First-principles data

GaAlAs$_2$ (11$\bar{2}$0) surface (R3m), 4.0 Å film by DFT-PBEsol → ionization energy 5.44 eV
thenardite (Na2SO4) (Fddd), (001) surface, 9.4 Å film by DFT-PBE → ionization energy 6.94 eV
Ga$_2$AlNP$_2$ (010) surface (Cm), 5.5 Å film by PBE0@PBE → ionization energy 6.35 eV
Al2TeS, sheet by DFT-PBEsol (remark: doubtful) → ionization energy 4.83 eV
corundum-type indium oxide (0001) surface (R$\bar{3}$c), 4.9 Å film by DFT-PBEsol → ionization energy 5.64 eV; vs measured: In2O3 (Ia-3): ionisation energy = 8.15 eV
alpha-cristobalite silica (100) surface, 5.1 Å film by hybrid DFT (HSE06) → ionization energy 9.89 eV; vs measured: SiO2 (amorphous): ionisation energy = 9.4 eV
distrontium cuprate (Sr$_2$CuO$_3$) (Immm), (010)-oriented surface, 8.0 Å film by DFT-PBE → ionization energy 3.60 eV
Sn3S5Se, sheet by DFT-PBE (remark: doubtful) → ionization energy 6.72 eV
wurtzite indium phosphide (10$\bar{1}$0) surface, 7.3 Å film by DFT-PBE → ionization energy 5.21 eV; vs measured: InP (F-43m): ionisation energy = 5.7 eV (photoemission threshold)
ZrTiN2Cl2 (Pmm2), sheet, 3 layers by DFT-PBE (remark: doubtful) → ionization energy 5.60 eV
3C-silicon carbide (110) surface, 12.3 Å film, hydrogen-capped by DFT-PBEsol → ionization energy 5.05 eV
In$_2$Ga$_2$AlAs$_5$ (010) surface (Cm), 6.1 Å film by DFT (LDA) → ionization energy 5.24 eV
SnSSe (P3m1), sheet, 3 layers by revPBE+D3(BJ) (remark: doubtful) → ionization energy 5.68 eV
lanthanum oxide (La$_2$O$_3$) (P$\bar{3}$m1), (0001)-oriented surface, 5.9 Å film by DFT (LDA) → ionization energy 5.82 eV
chalcopyrite silver aluminum sulfide (110) surface (I$\bar{4}$2d), 8.0 Å film by hybrid DFT (HSE06) → ionization energy 6.76 eV
NaBiSSe (11$\bar{2}$0) surface (R3m), 8.2 Å film by AM05 → ionization energy 4.63 eV
α-lithium gallate (11$\bar{2}$0) surface (R$\bar{3}$m), 4.3 Å film by DFT-PBEsol → ionization energy 5.45 eV
GaAl$_4$P$_5$ (100) surface (Imm2), 7.7 Å film by revPBE+D3(BJ) → ionization energy 5.64 eV
Sc$_2$InN$_3$ (001) surface (Immm), 19.4 Å film by rev-vdW-DF2 → ionization energy 4.03 eV
pseudobrookite-type magnesium dititanate (001) surface, 15.2 Å film by rev-vdW-DF2 → ionization energy 6.40 eV
boron arsenide (BAs) (P$\bar{6}$m2), freestanding sheet, 4 layers by vdW-DF2 (remark: doubtful) → ionization energy 5.21 eV
α-bismuth telluride, freestanding sheet, 2 layers by rev-vdW-DF2 → ionization energy 5.23 eV; vs measured: Bi2Te3 (R-3m): ionisation energy = 5.3 eV (photoemission threshold)
GaAlNP (010) surface (Cm), 5.2 Å film by PBE+D3 → ionization energy 5.19 eV
ZrTi2SnS8 (Pm), sheet, 1 layer by PBE+D3(BJ) → ionization energy 6.19 eV